DFT results

With r²SCAN, we obtain for the (112) face of D022 titanium trialuminide a surface energy per unit area of 1.62 J m⁻².
With r²SCAN, we obtain for the (11-20) face of ordered Ba0.8Sr0.2HfO3 in R-3m, rhombohedral a surface energy per unit area of 1.56 J m⁻².